Simulation summary

HfTiSe2Te2 [P-3m1]; r2SCAN+D3(BJ) (remark: without LO-TO splitting); ω_max(Γ): 275 cm⁻¹
HfRu2B2 [I4/mmm]; r2SCAN+rVV10; density of electronic states g(E) within roughly 0.2 eV on either side of the Fermi level: 0.571 states/eV per atom
Mg2NF [I41/amd], at 5 GPa; DFT-LDA; computed direct gap E_g,dir: 2.503 eV
TaNbAsP3 [Cm]; r²SCAN; minimum optical phonon frequency ω_min at the Γ point (imaginary modes negative): 145.5 cm⁻¹